{"compound": "Rb2O", "space_group": "R-3m", "system": "(11-20) surface plane, 8.3 Å thick layer", "method": "HSE06 hybrid DFT", "calculated bandgap energy [eV]": 1.26}
{"compound": "Rh3Ni", "space_group": "Pm-3m", "system": "(111) surface plane, 4.3 Å thick layer", "method": "DFT (PBEsol)", "mean nearest-neighbour distance [Å]": 2.558, "film thickness t from the outermost nuclear positions [Å]": 2.080, "minimum nearest-neighbour distance [Å]": 2.558}
{"compound": "LaMnTiGe2", "space_group": "I-4m2", "system": "(100) surface plane, 8.1 Å thick layer", "method": "DFT (PBEsol)", "remark": "doubtful", "density of electronic states g(E) within roughly 0.2 eV on either side of the Fermi level [states/eV per atom]": 0.777, "spin polarization near the Fermi level [%]": -15.39, "max. atomic spin moment ms [μB]": 2.873}
{"compound": "2H-BaNiO3", "system": "Ti incorporated on the Ni sublattice, 1 of 6 replaced", "method": "HSE06 hybrid DFT", "calculated widest band gap in the vicinity of the Fermi level [eV]": 3.200, "calculated gap between the highest occupied and lowest unoccupied levels [eV]": 3.200}
{"compound": "Co2Ni", "system": "(001) slab, ~10 Å thick ({100} of the parent cubic lattice)", "method": "HSE06 hybrid DFT", "density of electronic states g(E) within roughly 0.2 eV on either side of the Fermi level [states/eV per atom]": 0.325, "max. atomic spin moment ms [μB]": 2.137}
{"compound": "MgCoAs", "space_group": "Pnma", "system": "(110) surface plane, 8.4 Å thick layer", "method": "r2SCAN+rVV10", "remark": "doubtful: it includes the strain energy of another functional's geometry", "surface energy γ [J m⁻²]": 1.47}
{"compound": "TiNb4", "space_group": "C2/m", "system": "(100) surface plane, 20.2 Å thick layer", "method": "r2SCAN meta-GGA", "calculated bandgap energy [eV]": 0.00}
{"compound": "Sr3AlO4F", "space_group": "I4/mcm", "system": "La incorporated on the Sr sublattice (10-fold site), 1 of 12 replaced", "method": "r2SCAN meta-GGA", "remark": "doubtful: the moment doesn't fit the electron count, so bands are partly filled on this k-mesh", "calculated widest band gap in the vicinity of the Fermi level [eV]": 5.000, "calculated gap between the highest occupied and lowest unoccupied levels [eV]": 0.000}